| Compound | Space group | System | Theory | Remark | ¹⁹F isotropic hyperfine interaction A_iso [MHz] | Anisotropic ¹⁹F hyperfine constant b (A∥ = a + 2b) [MHz] |
|---|---|---|---|---|---|---|
| GaN (gallium mononitride) | - | B_Ga–F_N, charge +1, spin 1/2, about C1 symmetry, nucleus: F with 2 Ga at 1.95 to 1.97 Å, part of the defect, 2.59 Å from the atom with the most spin | PBEsol on HSE06 geometries | this charge is never the stable one; in a test radical the isotropic part was over 25% off the all-electron value | 1177 | 82.0 |
| A-type lanthanum sesquioxide | - | F_O–N_O, charge -1, spin 1/2, on the O site with 6 La at a mean 2.73 Å and the O site with 4 La at a mean 2.39 Å, about Cs symmetry, nucleus: F with 6 La at 2.73 to 2.87 Å and 5 O at 3.02 to 3.10 Å, part of the defect, 5.04 Å from the atom with the most spin | HSE | this charge is never the stable one; the defect's images may have set the spin's place; in a test radical the isotropic part was over 25% off the all-electron value | -0.44 | 2.53 |
| theta-Al2O3 | C2/m | F on O's site next to Hf on Al's site, charge -1, spin 1/2, on the O site with 3 Al at a mean 1.83 Å and the Al site with 6 O at a mean 1.93 Å, about C1 symmetry, nucleus: F with 2 Al at 1.88 to 1.93 Å and 1 Hf at 2.20 Å, part of the defect, 2.2 Å from the atom with the most spin | HSE | in a test radical the isotropic part was over 25% off the all-electron value | 40.5 | 34.7 |
| monoclinic ZrO2 | P21/c | Al on Zr's site next to F on O's site, charge +1, spin 1/2, on the O site with 3 Zr at a mean 2.09 Å, about C1 symmetry, nucleus: F with 2 Zr at 2.22 to 2.23 Å and 1 Al at 2.38 Å, part of the defect, 2.64 Å from the atom with the most spin | HSE | a lower, rearranged state exists; in a test radical the isotropic part was over 25% off the all-electron value | -2.55 | 9.52 |